Compound	Space group	Theory	Magnetic moment per atom [μB per atom]
Al5 Ru8 Ta3	I4/mmm	DFT (r2SCAN)	0.00
Cs1 K1 Pt1 S1 Te2	P2_1/m	r2SCAN+rVV10	0.00
In1 S3 Sb2 Se3	P2/m	r2SCAN+rVV10	0.00
Al1 Hf1 Mo8	C2/m	DFT (r2SCAN)	0.00
N6 Rb1 Sc2 Ti3	P6_3/mmc	DFT (r2SCAN)	0.00
Al3VO6	C2/c	r2SCAN+U	0.00
Ge1 N1 Ti3	Cmcm	DFT (r2SCAN)	0.00
Ge2 Te6 Zn3	P3m1	r2SCAN+rVV10	0.00